First-principles data

With ωB97M-V/SMD//B3LYP-D4 with no outer waters, we obtain for aqueous [Bi(H2O2)(OH)(H2O)4]²⁺ (distorted pentagonal pyramidal, singlet, ligand bound by 1 OH, protonated at O and coordinated O; ligand, in any protonation state: peroxide) a Wiberg bond order from Bi to the ligand's OH of 0.17, a Bi–hydroxido Wiberg BO of 0.70, a WBI_min(Bi–OH2) of 0.24 and a maximum Bi–OH₂ Wiberg bond index of 0.28.